formula  space group  functional  cell volume per atom [Å³/atom]
Cd2GeSiP4  I-4  DFT-r2SCAN  21.8